First-principles data

1. Hf0.5Zr0.5O2 (Pca2₁) doped with Ce at 6.25% of the cation sublattice, (001) film with εxx = εyy = -3% in the film plane, one quasirandom Hf15Zr15Ce2O64 supercell, monodomain, index 1 for the long axis, index 3 for the polarization direction relative to fluorite: r²SCAN+rVV10 clamped-ion elastic constant C33 456 GPa
2. orthorhombic ZrO2 (Pca21, No. 29) with 6.25% of its cations replaced by Sr, one (001) cation plane being filled before the adjacent one is started, and 3.12% of its O sites left vacant to balance the charge, no applied stress, Zr30Sr2O62 model cell, single-domain crystal, axis convention: 1 the longest axis, 3 parallel to P on the fluorite-referenced branch: r²SCAN+rVV10 clamped-ion elastic constant C33 402 GPa
3. Gd,Ga-codoped polar orthorhombic (Pca2_1) ZrO2 with Gd on 6.25% and Ga on 6.25% of the cation sites and compensating vacancies on 3.12% of the O sites, cell and ions relaxed to zero stress, single Zr28Gd2Ga2O62 SQS cell, single-domain state, 1 along the long axis, 3 along P measured from the fluorite phase: r²SCAN+rVV10 clamped-ion elastic constant C33 418 GPa
4. Al,Sc-codoped polar orthorhombic (Pca2_1) HfO2 with Al on 6.25% and Sc on 6.25% of the cation sites and compensating vacancies on 3.12% of the O sites, cell and ions relaxed to zero stress, single Hf28Al2Sc2O62 SQS cell, single-domain state, 1 along the long axis, 3 along P measured from the fluorite phase: r²SCAN+rVV10 clamped-ion elastic constant C33 465 GPa